[harmonic transition-state theory on RPBE//rev-vdW-DF2] Si₂_ad → 2 Si_ad on Mo(110) (remark: the saddle is mainly another motion than the bond's breaking): log10 of the forward rate constant in s⁻¹ at 200 °C = 5.4, log10 of the forward rate constant in s⁻¹ at 300 °C = 6.7, log10 of the forward rate constant in s⁻¹ at 400 °C = 7.6, log10 of the reverse reaction rate per site in s⁻¹ at unit coverages and 300 °C = 7.6
[harmonic transition-state theory on optB88-vdW//rev-vdW-DF2] H-transfer step from adsorbed CH₃C(C)C(C)CH₃ to the Ru(0001) surface, CH₃C(C)C(C)CH₃* → CH₃C(C)C(C)CH₂* + H* (remark: the same calculation in rev-vdW-DF2 missed its lab check on barriers): log10 of the forward rate constant in s⁻¹ at 200 °C = 5.0, log10 of the forward rate constant in s⁻¹ at 300 °C = 6.4, log10 of the forward rate constant in s⁻¹ at 400 °C = 7.4, log10 of the reverse reaction rate per site in s⁻¹ at unit coverages and 300 °C = 6.0